First-principles data

formula & space group & system & method & remark & result \\
\hline
outward diffusive transport of hydrogen at the stepped (211)-oriented Ir surface & - & 1.4 H atoms/nm², from its most stable site 2.15 to 4.3 Å deep to that up to 2.15 Å deep & rev-vdW-DF2 & - & overall energy barrier without zero-point correction 0.36 eV; barrier zero-point correction ΔZPE 0.13 eV; pre-exponential factor at 300 °C 2.6e+12 s⁻¹ \\
hydroxylated ZrO₂(1̄11) in the monoclinic phase, with 4.5 bridging OH/nm² & - & reaction O-[C3H9Si]* + Zr(NMe2)4 → O-Zr(NMe2)3* + [C3H9Si]NMe2 (Zr(NMe2)4 = tetrakis(dimethylamido)zirconium) at a full inhibitor layer of (dimethylamino)trimethylsilane (bound by SiMe3(NMe2) + H* → SiC3H9* + C2H7N; 3.0 per nm²), 1.33 nm² cell & HSE06-D3(BJ)//r²SCAN+rVV10 & not checked against measurements; a higher saddle may lie on the way; from a constrained structure, not a true saddle & saddle-point energy relative to the isolated reactants 2.77 eV; E_TS − E_IS, with the adsorbed state as initial state (IS) 3.57 eV \\
amorphous InGaZnO₄ with a surface OH density of 6.9 nm⁻² & - & surface In atom (bonded to 4 O, and to F of the adsorbate; 1.4 Å below the adsorbate-free surface's top heavy atom) beside intact adsorbed SiF4, coverage 0.86 per nm² & r²SCAN on r²SCAN+rVV10 geometries & one small patch, and a learned potential made the glass; the surface is metastable, as it has a lower form; a bond of the surface opens & ground-state QTAIM charge of In 1.99 e; Bader charge of In with the core hole (hole charge included) 2.44 e \\
monoclinic Al₇InN₈ & #8 & Si interstitial (Siᵢ), an ordered alloy & DD-RSH-CAM & - & shortest Si–N bond length, q = +2 1.70 angstrom; shortest Si–N bond length, q = 0 1.65 angstrom; shortest Si–N bond length, q = -1 1.71 angstrom; shortest Si–N bond length, q = -2 1.81 angstrom \\
aqueous [RuF4(H2O)2] & - & octahedral, triplet & ωB97M-V/SMD//B3LYP-D4 with no outer waters & - & HOMO eigenvalue -10.482 eV; LUMO energy (may be a diffuse state) -1.726 eV; continuum solvation energy -181.0 kJ/mol; magnitude of the dipole moment 13.46 D \\
interstitial H in a stack of amorphous SiO₂ between TiN(001) electrodes with 1.7 extra O per nm² & - & 2.0 Å from the electrode's outer plane at interface 1, 8.6×10¹³ per cm² & r2SCAN meta-GGA & one site in one model; not checked against measurements & E^f at E_F of the metal electrode, vs. H₂ molecules -0.24 eV \\
B2 CaHg & - & r2SCAN structure & HSE06 hybrid DFT & - & product of bulk resistivity and electron mean free path, ρ₀λ, for constant mean free path 10.3 ×10⁻¹⁶ Ω m² \\
transition state of the gas-phase reaction Ti(N(CH3)2)4 + SiH(NH2)3 → TiH(N(CH3)2)3 + Si(NH2)3(N(CH3)2) & - & singlet path; second reactant: a molecular model of a hydride on nitride; surface modeled: silicon nitride & ωB97X-D3(BJ) & - & magnitude of ν_imag 139 cm⁻¹; q_Hirshfeld (first reactant fragment) 0.05 e \\
bare W(110) & - & reaction HfCl4 → HfCl3* + Cl* at a full inhibitor layer of 1-hexyne (bound by BuCCH → C6H9* + ½ H2; 5.4 per nm²), 1.48 nm² cell, gas at 10 Pa & transition-state theory on r²SCAN+rVV10 & not checked against measurements; from a constrained structure, not a true saddle; the inhibitors move aside, over an unknown barrier; the top may be a constrained point on the way into the layer; with estimated vibrations & Arrhenius activation energy of the surface reaction starting from the adsorbed state at 250 °C 2.07 eV; log10 of the attempt frequency for reaction from the adsorbed state in s⁻¹ at 250 °C 12.1; log10 of the rate constant from the adsorbed state in s⁻¹ at 250 °C -7.8; log10 of the site-normalized forward reaction rate in s⁻¹ at 250 °C, treating the reaction as irreversible -17.0 \\
SiH3F adsorbed on Mo(321) & - & - & detailed balance with unit sticking on rev-vdW-DF2 & this method missed its lab check on binding energies; some starts fell apart, so it may be short-lived & log10 of the rate constant for desorption in s⁻¹ at 200 °C -7.9; log10 of the rate constant for desorption in s⁻¹ at 300 °C -3.6; log10 of the rate constant for desorption in s⁻¹ at 400 °C -0.6 \\
cubic Cu (copper) & #225 & in tension along [110], other stresses relaxed & RPBE & - & true tensile stress at 10% strain 4.03 GPa \\
amorphous SiO2 with 4.1 Si-CH3 per nm² & - & etch step (*O)3Si(CH3) + H2O(g) → (*O)3Si(OH) + CH4(g) (H2O replacing CH3), at the Si that starts bonded to O at 1.61, O at 1.64, O at 1.66 and C at 1.84 Å, whose 1.84 Å bond breaks, 1.45 nm² cell & r²SCAN+rVV10 & one patch of a glass that a learned potential made; one site of one small amorphous model & ZPE correction to E_a (adsorbed state → TS) -0.09 eV; ΔE_ZPE of the transition state vs. separated reactants -0.03 eV; vibrational zero-point correction to ΔE_ads of the unreacted molecule 0.06 eV \\
gaseous WI2 & - & - & PBE0-D3(BJ) & - & distance from the central W to the ligand I atom 2.595 angstrom; IAO partial charge of the central W atom 0.59 e; atoms-in-molecules (AIM) charge of the central W atom 0.89 e \\
the reaction CH3C(CH3)N* → CH3C(CH2)N* + H* on Al-terminated Al3Ta(110) & - & - & rev-vdW-DF2 & - & length of the breaking C-H bond in the transition state 1.66 angstrom; imaginary frequency of the transition state (magnitude, rigid slab) 923 cm⁻¹; Bader charge on the adsorbate in the transition state (net) -1.86 e; ZPVE correction to the forward barrier height -0.18 eV \\
a-Si₃N₄ with 4.3 NH₂ sites and 4.3 NH sites per nm² of surface & - & O atom (in C9H10O2Ru; bonded to C, and to Si of the surface) of reacted RuCpEt(CO)2 (inserted into a surface Si-N bond), coverage 0.86 per nm² & PBEsol ΔSCF on r²SCAN+rVV10 geometries & not checked against measurements; one small patch, and a learned potential made the glass; the surface is metastable, as it has a lower form; other products may be lower & core-level O 1s binding-energy shift (relative to O bonded to C in gaseous RuCpEt(CO)2) -2.76 eV \\
monolayer In₂Se₃ with the α-In₂Se₃-type structure & - & at -2% biaxial strain, relaxed from a polar start, fourfold metal below and sixfold above & HSE06 on r²SCAN+rVV10 geometries & not checked against measurements; another form is lower than the polar one & computed E_g 1.61 eV \\
4H-carborundum & - & vacancy–O complex (V_Si–Oᵢ), 4H polytype, charge +1, spin 1/2, on the hexagonal site of Si, about Cs symmetry, nucleus: Si with 4 C at 1.88 to 1.89 Å, 4.59 Å from the atom with the most spin & PBEsol on HSE06 geometries & a lower, rearranged state exists & Voronoi spin population of the atom 0.007 electrons \\
precursor complex in the gas-phase ligand metathesis of GaF₃ with Al(CH₃)₂Cl giving GaClF₂ and Al(CH₃)₂F & - & singlet & PW6B95-D3(BJ)//ωB97X-D3(BJ) & not checked against measurements & enthalpy relative to the separated reactants at 298 K -176.6 kJ/mol \\
GaN (gallium(III) nitride) & - & substitutional Cu on the Ga site (Cu_Ga), charge +1, spin 3/2, about C3v symmetry, nucleus: N with 1 Cu at 1.96 Å and 3 Ga at 1.97 Å, 1.96 Å from the atom with the most spin & DD-PBE0 on HSE06 geometries & - & isotropic hyperfine parameter A_iso of ¹⁴N 9.12 MHz; dipolar hyperfine coupling T of ¹⁴N (A∥ = A_iso + 2T) 5.03 MHz; ¹⁴N nuclear quadrupole coupling constant 1.77 MHz; Voronoi spin population of the atom 0.408 electrons \\
the second transition state in the aqueous cleavage of the Si-O bond of Si-OH at a corner of the cage Si4O6, whose other corners bear H (a cluster model of SiO2) by HF2⁻ & - & 3 further explicit waters, etchant at 1 mol/L, associative path; at this point: Si-O forms and H transfer & B3LYP-D4/C-PCM & - & length of the Si–O bond to the leaving group 1.719 angstrom; magnitude of the imaginary frequency ν‡ 109 cm⁻¹; forming Si–O bond distance 2.777 angstrom; angle of the bond being formed to the leaving-group bond 80 ° \\
amorphous HfO2 with 6.7 OH per nm² & - & reaction CF3C2H4SH → C3H4F3S* + H* (by S-H scission), 1.19 nm² cell & rev-vdW-DF2//r²SCAN+rVV10 & not checked against measurements; one patch of a glass that a learned potential made; the product is barely a minimum & E(adsorbed products) − E(separated reactants) -0.75 eV \\
gas-phase electron-impact dissociative ionization e + Mo(CO)₄(PF₃) → Mo(CO)₃(PF₃)⁺ + CO + 2e & - & - & B2GP-PLYP-D3(BJ)//ωB97X-D3(BJ) & not checked against measurements & 0 K thermochemical threshold energy 10.03 eV \\
TiO₂:Sb,N (rutile, 2 Sb_Ti + 2 N_O in 8 f.u.) & - & lowest arrangement found, stress-free, space group Imm2, the ideal rutile cell's axes a ≤ b, single domain at 0 K and fixed strain & DFT-LDA & the same calculation in r2SCAN+rVV10 missed its lab check; functionals disagree on whether it's polar; the cell is polar, so this may be a frozen ferroelectric's response; undoped rutile TiO2 comes out much too soft & average static dielectric constant 152; static relative permittivity along the a axis 199; ε_b(0) 199; static relative permittivity along the c axis 58.1 \\
amorphous InZnO_x (In/Zn = 5/1) & - & O vacancy (charge +1; the missing O was bonded to 3 In and 1 Zn; nearest metals In at 1.7 Å, Zn at 2.4 Å, In at 2.7 Å, In at 2.9 Å and In at 2.9 Å) & r2SCAN meta-GGA & not checked against measurements; a learned potential made the glass; it may ionize in a larger cell; this form is never the stable one in HSE06 & root-mean-square width of the entire electron spin resonance spectrum arising from indium, gallium and hydrogen hyperfine interactions 401.7 mT; residual In, Ga and H hyperfine-induced ESR width without the dominant nucleus (SD of the full spectrum about its centre) 54.1 mT; participation ratio (PR) of the spin density as a fraction of a roughly 170-atom cell 0.067 \\